First-principles data

surface reaction TaNBr3(ads) + H(ads) → TaNBr2(ads) + HBr(ads) on N-terminated ε-TaN(10-11) | harmonic transition-state theory on rev-vdW-DF2 (remark: this method missed its lab check on barriers; only an estimate, as no saddle converged) | base-10 logarithm of the per-site forward rate constant in s⁻¹ at 200 °C and unit coverages -11.4 | base-10 logarithm of the per-site forward rate constant in s⁻¹ at 300 °C and unit coverages -7.0 | base-10 logarithm of the per-site forward rate constant in s⁻¹ at 400 °C and unit coverages -3.9 | log10 of the reverse rate coefficient in s⁻¹ per surface site at 300 °C, for unit coverages of the reacting species 10.3
dissociation of adsorbed Si2H6 into 2 adsorbed SiH3 on Mo(110) at an O precoverage of 8.0 nm⁻², periodic surface cell of 1.12 square nanometres | harmonic transition-state theory on RPBE//rev-vdW-DF2 (remark: the layer rearranges into a higher form than its reference, and a lower one may exist; an adsorbate has partly split; an adsorbed state may be short-lived; it may split as it lands) | log10(k_f/s⁻¹) at 200 °C 7.4 | log10(k_f/s⁻¹) at 300 °C 8.4 | log10(k_f/s⁻¹) at 400 °C 9.1
decomposition of adsorbed CH3C(C)CHC(C)CH3 to adsorbed CH3C(C)CH and adsorbed CH3CC on Ru(0001) with 3.9 preadsorbed N atoms per nm², periodic surface cell of 1.02 square nanometres | harmonic transition-state theory on RPBE//rev-vdW-DF2 (remark: the layer rearranges into a higher form than its reference, and a lower one may exist; the search may have missed a lower arrangement of the layer) | log10(k_f/s⁻¹) at 200 °C -1.3 | log10(k_f/s⁻¹) at 300 °C 1.3 | log10(k_f/s⁻¹) at 400 °C 3.1 | log10 of the reverse rate coefficient in s⁻¹ per surface site at 300 °C, for unit coverages of the reacting species 6.0
CH2CHCHCHCCH* → CHCHCHCHCCH* + H* on the Al-terminated θ-CuAl2(001) surface | harmonic transition-state theory on r²SCAN+rVV10//rev-vdW-DF2 (remark: the same calculation in rev-vdW-DF2 missed its lab check on barriers) | log10(k_f/s⁻¹) at 200 °C -1.0 | log10(k_f/s⁻¹) at 300 °C 1.5 | log10(k_f/s⁻¹) at 400 °C 3.2 | log10 of the reverse rate coefficient in s⁻¹ per surface site at 300 °C, for unit coverages of the reacting species 1.2 | common logarithm of the reaction probability per molecule striking the surface from the gas at 300 °C 0.0
reaction SiClN(CH3)2* → SiN(CH3)2* + Cl* on Si-terminated ZrSi2(021) (axes c < a < b) | harmonic transition-state theory on RPBE//rev-vdW-DF2 (remark: the barrier may be too low, as DFT didn't follow the whole path) | log10(k_f/s⁻¹) at 200 °C 13.0 | log10(k_f/s⁻¹) at 300 °C 13.1 | log10(k_f/s⁻¹) at 400 °C 13.1 | log10 of the reverse rate coefficient in s⁻¹ per surface site at 300 °C, for unit coverages of the reacting species 2.6
cleavage of CH3C* into CH3* and a carbon adatom on the Si/Ti-terminated (131) facet of C54-phase TiSi2 (axis convention a < b < c) | harmonic transition-state theory on r²SCAN+rVV10//rev-vdW-DF2 (remark: the same calculation in rev-vdW-DF2 missed its lab check on barriers; the surface itself rearranges) | log10(k_f/s⁻¹) at 200 °C -1.1 | log10(k_f/s⁻¹) at 300 °C 1.5 | log10(k_f/s⁻¹) at 400 °C 3.4 | log10 of the reverse rate coefficient in s⁻¹ per surface site at 300 °C, for unit coverages of the reacting species 5.1
BOC(CH3)(CHC(CH3)(O))(a) fragmentation to acac(a) + B(a) on (0001)-oriented cobalt, acac: acetylacetonate | harmonic transition-state theory on RPBE//rev-vdW-DF2 (remark: only an estimate, as no saddle converged) | log10(k_f/s⁻¹) at 200 °C -8.6 | log10(k_f/s⁻¹) at 300 °C -4.9 | log10(k_f/s⁻¹) at 400 °C -2.2 | log10 of the reverse rate coefficient in s⁻¹ per surface site at 300 °C, for unit coverages of the reacting species 3.2
Ta(CH3)Br4(a) → TaBr4(a) + CH3(a) at the Al-terminated Al3Ta(110) surface | harmonic transition-state theory on rev-vdW-DF2 (remark: this method missed its lab check on barriers) | log10(k_f/s⁻¹) at 200 °C 9.3 | log10(k_f/s⁻¹) at 300 °C 9.9 | log10(k_f/s⁻¹) at 400 °C 10.2 | log10 of the reverse rate coefficient in s⁻¹ per surface site at 300 °C, for unit coverages of the reacting species 0.5
reaction Rh(acac)* + O* → Rh(CH3C(O)CHC(CH2)O)* + OH* on Rh(211), acac: acetylacetonate | harmonic transition-state theory on RPBE//rev-vdW-DF2 | base-10 logarithm of the per-site forward rate constant in s⁻¹ at 200 °C and unit coverages -1.7 | base-10 logarithm of the per-site forward rate constant in s⁻¹ at 300 °C and unit coverages 0.7 | base-10 logarithm of the per-site forward rate constant in s⁻¹ at 400 °C and unit coverages 2.4 | log10 of the reverse rate coefficient in s⁻¹ per surface site at 300 °C, for unit coverages of the reacting species -2.6
the reaction NbI5* + H* → NbI4* + HI* on Si-terminated NbSi2(10-12) | harmonic transition-state theory on optB88-vdW//rev-vdW-DF2 (remark: the same calculation in rev-vdW-DF2 missed its lab check on barriers; further bonds break past the saddle) | base-10 logarithm of the per-site forward rate constant in s⁻¹ at 200 °C and unit coverages -0.9 | base-10 logarithm of the per-site forward rate constant in s⁻¹ at 300 °C and unit coverages 1.6 | base-10 logarithm of the per-site forward rate constant in s⁻¹ at 400 °C and unit coverages 3.3
the reaction Ti(N(CH3)2)3(Cp)* → Ti(cyclo[CCHCHCHCH])(N(CH3)2)3* + H* on Al-terminated Al3Ti(110) | harmonic transition-state theory on r²SCAN+rVV10//rev-vdW-DF2 (remark: the same calculation in rev-vdW-DF2 missed its lab check on barriers) | log10(k_f/s⁻¹) at 200 °C 2.2 | log10(k_f/s⁻¹) at 300 °C 4.0 | log10(k_f/s⁻¹) at 400 °C 5.3 | log10 of the reverse rate coefficient in s⁻¹ per surface site at 300 °C, for unit coverages of the reacting species 3.4 | common logarithm of the reaction probability per molecule striking the surface from the gas at 300 °C -6.5
the reaction Mo(NH)F4* → Mo(HF)NF3* on Mo/N-terminated β-Mo2N(001) | harmonic transition-state theory on optB88-vdW//rev-vdW-DF2 (remark: the same calculation in rev-vdW-DF2 missed its lab check on barriers) | log10(k_f/s⁻¹) at 200 °C 1.3 | log10(k_f/s⁻¹) at 300 °C 3.3 | log10(k_f/s⁻¹) at 400 °C 4.8 | decadic logarithm of the backward rate coefficient in s⁻¹ at 300 °C 12.2